DFT results

We ran r2SCAN+rVV10 on Ca2SnS (R-3m, rhombohedral) and found that its S-site V_zz is 0.97 ×10²¹ V/m², its S quadrupolar asymmetry parameter η_Q is 0.00, its modulus of the sulfur nuclear quadrupole coupling e²Qq/h is 1.62 MHz and its S NQR frequency ν_NQR (highest line) is 0.812 MHz.

When CdHCl (P21/c, monoclinic) is calculated with r2SCAN, the Cl-site V_zz is -4.33 ×10²¹ V/m², the Cl quadrupolar asymmetry parameter η_Q is 0.28, the modulus of the chlorine nuclear quadrupole coupling e²Qq/h is 8.55 MHz and the Cl NQR frequency ν_NQR (highest line) is 4.33 MHz.

When MoIr2 (Pnma, orthorhombic) is calculated with r2SCAN, the Mo-site V_zz is -2.34 ×10²¹ V/m², the Mo quadrupolar asymmetry parameter η_Q is 0.66, the modulus of the molybdenum nuclear quadrupole coupling e²Qq/h is 1.25 MHz and the Mo NQR frequency ν_NQR (highest line) is 0.349 MHz.

We ran r2SCAN on Pd7InSb2P2 (I4/mmm, tetragonal) and found that its In-site V_zz is 1.38 ×10²¹ V/m², its In quadrupolar asymmetry parameter η_Q is 0.00, its modulus of the indium nuclear quadrupole coupling e²Qq/h is 25.7 MHz, its In NQR frequency ν_NQR (highest line) is 4.29 MHz, its Sb-site V_zz is -8.66 ×10²¹ V/m² and its Sb quadrupolar asymmetry parameter η_Q is 0.00.

We ran r2SCAN on MoCrMn (Imma, orthorhombic) and found that its Mo-site V_zz is -2.31 ×10²¹ V/m², its Mo quadrupolar asymmetry parameter η_Q is 0.86, its modulus of the molybdenum nuclear quadrupole coupling e²Qq/h is 1.23 MHz, its Mo NQR frequency ν_NQR (highest line) is 0.333 MHz, its Cr-site V_zz is 1.79 ×10²¹ V/m² and its Cr quadrupolar asymmetry parameter η_Q is 0.61.

When LaSnGe (Cmcm) is calculated with r2SCAN, the La-site V_zz is 1.96 ×10²¹ V/m², the La quadrupolar asymmetry parameter η_Q is 0.12, the modulus of the lanthanum nuclear quadrupole coupling e²Qq/h is 9.74 MHz, the La NQR frequency ν_NQR (highest line) is 2.08 MHz, the Sn-site V_zz is -23.3 ×10²¹ V/m² and the Sn quadrupolar asymmetry parameter η_Q is 0.32.

When Zr3RuGa3Ge2 (P-62m, hexagonal) is calculated with r2SCAN, the Ge-site V_zz is -8.33 ×10²¹ V/m², the Ge quadrupolar asymmetry parameter η_Q is 0.00, the modulus of the germanium nuclear quadrupole coupling e²Qq/h is 39.5 MHz and the Ge NQR frequency ν_NQR (highest line) is 6.58 MHz.

We ran r2SCAN on Ca2Co2Si2C (C2/m, monoclinic) and found that its Ca-site V_zz is -0.54 ×10²¹ V/m², its Ca quadrupolar asymmetry parameter η_Q is 0.59, its modulus of the calcium nuclear quadrupole coupling e²Qq/h is 0.529 MHz, its Ca NQR frequency ν_NQR (highest line) is 0.109 MHz, its Co-site V_zz is 3.00 ×10²¹ V/m² and its Co quadrupolar asymmetry parameter η_Q is 0.87.

When ZrV5P3 (P21/m, monoclinic) is calculated with r2SCAN, the Zr-site V_zz is -2.35 ×10²¹ V/m², the Zr quadrupolar asymmetry parameter η_Q is 0.67, the modulus of the zirconium nuclear quadrupole coupling e²Qq/h is 10.0 MHz and the Zr NQR frequency ν_NQR (highest line) is 2.79 MHz.

When MgV4Se8 (C2/m) is calculated with r2SCAN, the Mg-site V_zz is -0.62 ×10²¹ V/m², the Mg quadrupolar asymmetry parameter η_Q is 0.39, the modulus of the magnesium nuclear quadrupole coupling e²Qq/h is 2.99 MHz and the Mg NQR frequency ν_NQR (highest line) is 0.872 MHz.

When VGeAs (P4/nmm, tetragonal) is calculated with r2SCAN, the V-site V_zz is -4.84 ×10²¹ V/m², the V quadrupolar asymmetry parameter η_Q is 0.00, the modulus of the vanadium nuclear quadrupole coupling e²Qq/h is 6.08 MHz, the V NQR frequency ν_NQR (highest line) is 1.30 MHz, the Ge-site V_zz is -9.84 ×10²¹ V/m² and the Ge quadrupolar asymmetry parameter η_Q is 0.00.

We ran r2SCAN+rVV10 on La3SiTe2 (Fddd) and found that its Si-site V_zz is 0.25 ×10²¹ V/m² and its Si quadrupolar asymmetry parameter η_Q is 0.04.

When YPdPt4Al2 (I4/mmm, tetragonal) is calculated with r2SCAN, the Y-site V_zz is -2.04 ×10²¹ V/m², the Y quadrupolar asymmetry parameter η_Q is 0.00, the Pd-site V_zz is -10.3 ×10²¹ V/m², the Pd quadrupolar asymmetry parameter η_Q is 0.00, the modulus of the palladium nuclear quadrupole coupling e²Qq/h is 164 MHz and the Pd NQR frequency ν_NQR (highest line) is 49.2 MHz.

When Ag2MoCl6 (P-1, triclinic) is calculated with r2SCAN+U+rVV10, the Ag-site V_zz is 7.30 ×10²¹ V/m², the Ag quadrupolar asymmetry parameter η_Q is 0.28, the Mo-site V_zz is -11.9 ×10²¹ V/m², the Mo quadrupolar asymmetry parameter η_Q is 0.05, the modulus of the molybdenum nuclear quadrupole coupling e²Qq/h is 6.32 MHz and the Mo NQR frequency ν_NQR (highest line) is 1.90 MHz.

We ran r2SCAN on Tl2BiW3O12 (R-3m, rhombohedral) and found that its Tl-site V_zz is 1.85 ×10²¹ V/m², its Tl quadrupolar asymmetry parameter η_Q is 0.00, its Bi-site V_zz is -1.72 ×10²¹ V/m², its Bi quadrupolar asymmetry parameter η_Q is 0.00, its modulus of the bismuth nuclear quadrupole coupling e²Qq/h is 17.5 MHz and its Bi NQR frequency ν_NQR (highest line) is 2.92 MHz.

We ran r2SCAN on Y6Fe (Pnma, orthorhombic) and found that its Fe-site V_zz is 1.31 ×10²¹ V/m² and its Fe quadrupolar asymmetry parameter η_Q is 0.29.

When La2In2Sn (Cmcm, orthorhombic) is calculated with r2SCAN, the Sn-site V_zz is -10.2 ×10²¹ V/m² and the Sn quadrupolar asymmetry parameter η_Q is 0.13.

We ran r2SCAN+rVV10 on BaIn2Te4 (I4/m, tetragonal) and found that its Ba-site V_zz is 16.7 ×10²¹ V/m², its Ba quadrupolar asymmetry parameter η_Q is 0.00, its modulus of the barium nuclear quadrupole coupling e²Qq/h is 95.2 MHz, its Ba NQR frequency ν_NQR (highest line) is 47.6 MHz, its In-site V_zz is -0.185 ×10²¹ V/m² and its In quadrupolar asymmetry parameter η_Q is 0.00.

When Na3Li2AlSi2O8 (Cmce, orthorhombic) is calculated with r2SCAN, the Li-site V_zz is 0.095 ×10²¹ V/m², the Li quadrupolar asymmetry parameter η_Q is 0.99, the modulus of the lithium nuclear quadrupole coupling e²Qq/h is 0.092 MHz, the Li NQR frequency ν_NQR (highest line) is 0.053 MHz, the Al-site V_zz is 0.76 ×10²¹ V/m² and the Al quadrupolar asymmetry parameter η_Q is 0.11.

We ran r2SCAN on BaLaCuO3 (Cmcm, orthorhombic) and found that its Ba-site V_zz is -2.04 ×10²¹ V/m², its Ba quadrupolar asymmetry parameter η_Q is 0.08, its modulus of the barium nuclear quadrupole coupling e²Qq/h is 11.6 MHz, its Ba NQR frequency ν_NQR (highest line) is 5.82 MHz, its La-site V_zz is 20.9 ×10²¹ V/m² and its La quadrupolar asymmetry parameter η_Q is 0.70.

When La2CuZnAl6 (P4mm, tetragonal) is calculated with r2SCAN, the Cu-site V_zz is 0.56 ×10²¹ V/m², the Cu quadrupolar asymmetry parameter η_Q is 0.00, the modulus of the copper nuclear quadrupole coupling e²Qq/h is 2.98 MHz, the Cu NQR frequency ν_NQR (highest line) is 1.49 MHz, the Zn-site V_zz is 0.17 ×10²¹ V/m² and the Zn quadrupolar asymmetry parameter η_Q is 0.00.

When C10H8Br2Cl2CuN2 (P21/c, monoclinic) is calculated with r2SCAN+rVV10, the Cl-site V_zz is 12.0 ×10²¹ V/m², the Cl quadrupolar asymmetry parameter η_Q is 0.36, the modulus of the chlorine nuclear quadrupole coupling e²Qq/h is 23.8 MHz and the Cl NQR frequency ν_NQR (highest line) is 12.1 MHz.

We ran r2SCAN+rVV10 on Tl2AuTaS4 (Fddd) and found that its S-site V_zz is 8.53 ×10²¹ V/m², its S quadrupolar asymmetry parameter η_Q is 0.10, its modulus of the sulfur nuclear quadrupole coupling e²Qq/h is 14.3 MHz and its S NQR frequency ν_NQR (highest line) is 7.17 MHz.

When CuNiMn4Se8 (F-43m, cubic) is calculated with r2SCAN, the Cu-site V_zz is 0.00 ×10²¹ V/m², the Ni-site V_zz is 0.00 ×10²¹ V/m² and the Mn-site V_zz is -0.02 ×10²¹ V/m².

We ran r2SCAN on SrAgScS3 (P21/m, monoclinic) and found that its Ag-site V_zz is 6.01 ×10²¹ V/m², its Ag quadrupolar asymmetry parameter η_Q is 0.05, its Sr-site V_zz is 1.84 ×10²¹ V/m², its Sr quadrupolar asymmetry parameter η_Q is 0.09, its modulus of the strontium nuclear quadrupole coupling e²Qq/h is 13.6 MHz and its Sr NQR frequency ν_NQR (highest line) is 2.26 MHz.

We ran r2SCAN+rVV10 on La4BiSbS2 (P2/m) and found that its Bi-site V_zz is 3.29 ×10²¹ V/m², its Bi quadrupolar asymmetry parameter η_Q is 0.09, its modulus of the bismuth nuclear quadrupole coupling e²Qq/h is 33.6 MHz, its Bi NQR frequency ν_NQR (highest line) is 5.60 MHz, its Sb-site V_zz is 1.65 ×10²¹ V/m² and its Sb quadrupolar asymmetry parameter η_Q is 0.13.

When Rb2Tl2HgBr6 (C2/m, monoclinic) is calculated with r2SCAN+rVV10, the Rb-site V_zz is -2.24 ×10²¹ V/m², the Rb quadrupolar asymmetry parameter η_Q is 0.99, the modulus of the rubidium nuclear quadrupole coupling e²Qq/h is 7.22 MHz, the Rb NQR frequency ν_NQR (highest line) is 4.16 MHz, the Tl-site V_zz is 3.80 ×10²¹ V/m² and the Tl quadrupolar asymmetry parameter η_Q is 0.28.

When Ta3TeI7 (P3m1, trigonal) is calculated with r2SCAN+rVV10, the Ta-site V_zz is -18.0 ×10²¹ V/m², the Ta quadrupolar asymmetry parameter η_Q is 0.07, the modulus of the tantalum nuclear quadrupole coupling e²Qq/h is 1378 MHz, the Ta NQR frequency ν_NQR (highest line) is 295 MHz, the Te-site V_zz is -0.32 ×10²¹ V/m² and the Te quadrupolar asymmetry parameter η_Q is 0.00.

When Ba4SbP (P4/mmm) is calculated with r2SCAN+rVV10, the Ba-site V_zz is -1.45 ×10²¹ V/m², the Ba quadrupolar asymmetry parameter η_Q is 0.72, the modulus of the barium nuclear quadrupole coupling e²Qq/h is 8.26 MHz, the Ba NQR frequency ν_NQR (highest line) is 4.47 MHz, the Sb-site V_zz is -0.68 ×10²¹ V/m² and the Sb quadrupolar asymmetry parameter η_Q is 0.00.

When CaIrGa (Imma, orthorhombic) is calculated with r2SCAN, the Ca-site V_zz is 0.33 ×10²¹ V/m², the Ca quadrupolar asymmetry parameter η_Q is 0.21, the modulus of the calcium nuclear quadrupole coupling e²Qq/h is 0.328 MHz, the Ca NQR frequency ν_NQR (highest line) is 0.070 MHz, the Ga-site V_zz is 9.92 ×10²¹ V/m² and the Ga quadrupolar asymmetry parameter η_Q is 0.41.

We ran r2SCAN on K2Pb2Ge2O7 (P-3, trigonal) and found that its Ge-site V_zz is 9.50 ×10²¹ V/m², its Ge quadrupolar asymmetry parameter η_Q is 0.00, its modulus of the germanium nuclear quadrupole coupling e²Qq/h is 45.0 MHz and its Ge NQR frequency ν_NQR (highest line) is 7.50 MHz.

When molybdenum sulfide selenide (P-6m2, hexagonal) is calculated with r2SCAN+rVV10, the Se-site V_zz is -9.95 ×10²¹ V/m², the Se quadrupolar asymmetry parameter η_Q is 0.00, the S-site V_zz is -5.78 ×10²¹ V/m², the S quadrupolar asymmetry parameter η_Q is 0.00, the modulus of the sulfur nuclear quadrupole coupling e²Qq/h is 9.70 MHz and the S NQR frequency ν_NQR (highest line) is 4.85 MHz.